Formula, Symmetry, Case, Method, Remark, Result
amorphous SiO2 slab bearing 4.1 OH per square nanometer of surface, -, "band of the bend of CH bonded to two C and Ru (the 4th highest in wavenumber of 4 such; 6 modes per cell) at the reacting site before the step O-H* + O-Ru(C5H5)* → (O)2Ru* + CpH (earlier: RuCp2 binds at O-H and loses Cp as CpH), computational cell 1.5 nm² in area", rev-vdW-DF2, "not checked against measurements; one small patch, and a learned potential made the glass", "infrared intensity (per cell, field normal to the surface) 22 km/mol"
Ti5Si3, P63/mcm, "F migration by the interstitial mechanism, in the fastest direction, along [001]", r²SCAN + harmonic transition-state theory, not checked against measurements, log10 of the diffusivity in m²/s (100 °C) -32.0; log10 of the diffusivity in m²/s (400 °C) -20.7; log10 of the diffusivity in m²/s (800 °C) -15.5; activation energy of diffusion (Arrhenius slope at 400 °C) 1.87 eV; log10 of the diffusion prefactor D0 in m²/s (400 °C) -6.7
(001)-oriented polar orthorhombic Hf0.5Zr0.5O2 (space group Pca2_1) between short-circuited (110)-oriented tungsten electrodes, -, "film of 8 cation layers, cation-ordered alloy, lattice-matched bcc W, sharp interfaces and one domain, cubic fluorite as the P = 0 reference, first metal plane of the top electrode made of Pt, P up, toward the top interface", LDA on r²SCAN+rVV10 geometries, not checked against measurements; an electrode reconstructed, shift of the top interface's electron barrier from the unmodified interface's 1.04 eV
amorphous 1:4:1 indium-gallium-zinc oxide, -, "O atom (bonded to 1 In and 2 Ga; 3.55 Å from the defect) at interstitial H (charge -1; as H on metal; nearest metals Ga at 1.6 Å, Ga at 1.6 Å, Ga at 2.5 Å, Ga at 3.1 Å and Ga at 3.3 Å)", r2SCAN meta-GGA, "not checked against measurements; a learned potential made the glass; usually not the lowest form at this charge; includes a lasting rearrangement of the glass; without the cell's charged background, about 0.2 eV higher per unit of positive charge; with the core hole its sign may differ", initial-state O 1s binding-energy shift (relative to its element's mean in the defect-free film) -0.21 eV; initial-state O 1s binding-energy shift (relative to the same atom without the defect) -0.05 eV
"Al,H-codoped polar orthorhombic ZrO2 (Pca2₁) with Al on 6.25% of cation sites and H on 3.12% of anion sites", -, "fully relaxed Zr30Al2O62H2 supercell, one special quasi-random structure", r²SCAN+rVV10, -, volume per cation site 33.43 Å³; mean polar displacement of the anions from their fluorite sites 0.258 Å
BN, "F-43m, #216", "vanadium at the B position, charge 0, spin 1, about Td symmetry, nucleus: B with 4 N at 1.56 to 1.57 Å, 4.42 Å from the atom with the most spin, mean of 12 alike", r²SCAN on HSE06 geometries, in a test radical the isotropic part was over 25% off the all-electron value, isotropic ¹¹B hyperfine coupling a -0.01 MHz; axial ¹¹B hyperfine coupling b (A∥ = a + 2b) 0.27 MHz
Al2O3 on GaN(0001), -, O atom (bonded to 3 Al at 1.73 to 1.86 Å; 3.0 Å from the defect's centre; 2.9 Å into the amorphous Al2O3 from the interface at the Ga face (0001) of GaN) at an O vacancy with added H (charge +1; 0.7 Å into the amorphous Al2O3 from the interface at the Ga face (0001) of GaN) in a stack, r²SCAN ΔSCF on HSE06 geometries, atoms' shifts narrowly missed their lab check; one small model of the interface; the glass has partly ordered, core-level O 1s binding-energy shift (relative to the same atom without the defect) 0.57 eV
the reaction Si3H8* → SiH3SiH2* + SiH3* on Si-terminated CoSi2(111) precovered with 3.6 CO per nm², -, 1.12 nm² cell, optB88-vdW//rev-vdW-DF2, the same calculation in rev-vdW-DF2 missed its lab check on clean surfaces' barriers, "activation barrier from the adsorbed reactant 0.98 eV; energy of the transition state relative to the gas-phase reactant 0.33 eV; energy of the transition state less that on the clean surface, both relative to the gas 0.07 eV"